First-principles data

CGe2 (space group I4_1/amd) by r2SCAN meta-GGA => enthalpy of formation 0.59 eV/atom
Sn4Ge7Pb (space group P3m1) by PET-OMat-S (machine-learned potential) => enthalpy of formation 0.11 eV/atom